First-principles data

| Crystal | System | Functional | Remark | Result |
|---|---|---|---|---|
| amorphous multicomponent oxide with In, Ga and Zn cations in a mole ratio of 3:2:1 | O atom (neighbours In at 2.06 Å (which has 4 O), In at 2.21 Å (5 O), In at 2.21 Å (6 O), In at 2.37 Å (6 O); 2.76 Å from the defect) at an O vacancy (charge +2; the missing O was bonded to 4 In; nearest metals In at 2.2 Å, In at 2.4 Å, In at 2.5 Å, In at 2.5 Å and In at 3.0 Å) | LAK with a full core hole on r2SCAN geometries | such values missed their lab check; a learned potential made the glass | O K-edge NEXAFS onset shift referenced to the same atom without the defect -1.43 eV; centre-of-gravity shift of the O K-edge absorption spectrum with respect to the same atom in the defect-free cell 0.18 eV |
| a-InGaZnO₄ (cooling rate 3 K/ps) | Ga atom (bonded to 5 O; 3.72 Å from the defect) at interstitial H (charge -1; as a hydroxyl; nearest metals Zn at 2.5 Å, In at 2.6 Å, In at 2.7 Å, In at 2.7 Å and In at 2.7 Å) | r2SCAN | not checked against measurements; a learned potential made the glass; metals trap two of the electrons, and in HSE06 such forms are almost never as stable as charge +1; includes a lasting rearrangement of the glass; without the cell's charged background, about 0.2 eV higher per unit of positive charge; with the core hole its sign may differ | initial-state Ga 1s core-level binding energy shift relative to the Ga average in the defect-free film 0.07 eV; Ga 1s binding energy shift in the initial-state approximation, relative to the same atom without the defect 0.06 eV |